W self-diffusion along the Σ17 (530)[001] symmetric tilt grain boundary in bcc W by RPBE (remark: the same calculation in r2SCAN missed its lab check) -> V_W formation energy 1.39 eV, SIA formation energy of W 1.65 eV